Computed values

[HISS] (11-20)-oriented trigonal CrMgRbBr₆ surface [P312, trigonal], 13.3 Å thick: largest local magnetic moment (spin contribution) = 3.055 μB
[r²SCAN] (1 1 0)-oriented wolframite-type MoFeO₄ surface, 3.6 Å thick: largest local magnetic moment (spin contribution) = 3.668 μB
[HSE06] monoclinic Cu₃Ni₈ [C2/m, monoclinic]: largest local magnetic moment (spin contribution) = 0.929 μB
[PBEsol+SOC] monoclinic NiSiO₃ [C2/c, monoclinic]: largest local magnetic moment (spin contribution) = 1.610 μB, magnitude of the largest atomic orbital magnetic moment = 0.152 μB
[AM05] NiLi₂O₂, (0001)-oriented film, with a thickness of about 10 Å: largest local magnetic moment (spin contribution) = 1.489 μB
[HSE06] monoclinic CrSc₂F₈ [C2/m, monoclinic]: largest local magnetic moment (spin contribution) = 3.312 μB
[HSE06] monoclinic Pt₂VMoSe₈ [P2, monoclinic] (remark: doubtful): largest local magnetic moment (spin contribution) = 1.782 μB
[HISS] (1 0 1)-oriented tetragonal NbGdO₄ surface [I4₁/a, tetragonal], 14.2 Å thick: largest local magnetic moment (spin contribution) = 6.944 μB